Formula & Case & Method & Integrated spin density summed over all Al sites [electrons] & Integrated spin density summed over all O sites [electrons] & Integrated spin density summed over all Y sites [electrons] & Integrated spin density summed over all Zn sites [electrons] \\
\hline
α-Al$_2$O$_3$ & Y–Zn defect pair ($\mathrm{Y_{Al}}$–$\mathrm{Zn_{Al}}$), charge state 0, total spin 1/2, approximate point group C1 & DD-PBE0 on HSE06 geometries & -0.02 & 1.00 & 0.01 & 0.01 \\